Computed values

At the r2SCAN+rVV10+SOC level, η-AuSn₄ (Ccce, orthorhombic) shows a density of states within about 0.2 eV of the Fermi level of 0.413 states/eV per atom.